Computed values

rock-salt CsCl (#225) was studied in r²SCAN+rVV10, where its self-trapping energy E$_{ST}$ of a hole equals 0.97 eV and its position of the hole polaron level relative to the valence band edge equals 3.14 eV. Ca(OH)I (Pnma) was studied in r²SCAN+rVV10, where its self-trapping energy E$_{ST}$ of a hole equals 0.32 eV and its position of the hole polaron level relative to the valence band edge equals 1.32 eV. Within r²SCAN+rVV10, double perovskite ScNaCs$_{2}$Cl$_{6}$ (#225) is found to have a self-trapping energy E$_{ST}$ of a hole of 0.80 eV and a position of the hole polaron level relative to the valence band edge of 2.47 eV. LaCsO$_{2}$ (#194) was studied in r²SCAN+rVV10, where its self-trapping energy E$_{ST}$ of a hole equals 0.39 eV and its position of the hole polaron level relative to the valence band edge equals 1.16 eV. As$_{2}$O$_{3}$ (#220) was studied in DFT (r2SCAN), where its self-trapping energy E$_{ST}$ of a hole equals 0.65 eV and its position of the hole polaron level relative to the valence band edge equals 1.75 eV. Within r²SCAN+rVV10, Cs$_{3}$H$_{2}$F$_{4}$I (#38) is found to have a self-trapping energy E$_{ST}$ of a hole of 0.60 eV, a position of the hole polaron level relative to the valence band edge of 1.68 eV and an energy barrier for small-polaron hopping of holes of 0.04 eV. ZrTlF$_{5}$ (#14) was studied in DFT (r2SCAN), where its self-trapping energy E$_{ST}$ of a hole equals 1.38 eV and its position of the hole polaron level relative to the valence band edge equals 3.19 eV. AlTlF$_{4}$ (#15) was studied in r²SCAN+rVV10, where its self-trapping energy E$_{ST}$ of a hole equals 1.04 eV, its position of the hole polaron level relative to the valence band edge equals 2.53 eV and its energy barrier for small-polaron hopping of holes equals 0.20 eV. Li2O (Fm-3m) was studied in DFT (r2SCAN), where its self-trapping energy E$_{ST}$ of a hole equals 0.48 eV and its position of the hole polaron level relative to the valence band edge equals 1.34 eV. Within DFT (r2SCAN), YF3 (P-3c1) is found to have a self-trapping energy E$_{ST}$ of a hole of 1.52 eV and a position of the hole polaron level relative to the valence band edge of 4.42 eV. Within r²SCAN+rVV10, KTeF$_{5}$ (#129) is found to have a self-trapping energy E$_{ST}$ of a hole of 1.08 eV and a position of the hole polaron level relative to the valence band edge of 3.95 eV. Within r²SCAN+rVV10, VAlSr$_{2}$O$_{6}$ (#225) is found to have a self-trapping energy E$_{ST}$ of a hole of 0.18 eV and a position of the hole polaron level relative to the valence band edge of 0.87 eV.